{"formula": "ScNb2Mn3", "sg": "P4/mmm", "case": "at 4 GPa", "xc": "PBEsol+DMFT", "remark": "doubtful: the result may owe much to the strain of another method's geometry", "largest lasting magnetic moment of any d shell in the paramagnetic regime [μB]": 1.133, "max. instantaneous d moment [μB]": 2.307, "quasiparticle mass enhancement factor m*/mb": 1.980}